DFT results

1. Pr2MgAu4Hg2 in R-3m: DFT (PBEsol) mean linear thermal expansion at 300 K in the full quasi-harmonic approximation by PBEsol 17.3 10⁻⁶/K, share of the other modes' expansion at 300 K that stiffening modes cancel, by PBEsol 0.0 %
2. orthorhombic ZnAlSbSe in Pmn2₁: r2SCAN+rVV10 net magnetic moment 0.0 μB/atom